Calculated properties

[DFT-r2SCAN] ordered YTe₀.₅Se₀.₅ in R3m, substitutional phosphorus on the selenium site (P(Se)), 1 of 7 replaced: electronic density of states near the Fermi level (within about 0.4 eV) = 0.277 states/eV per atom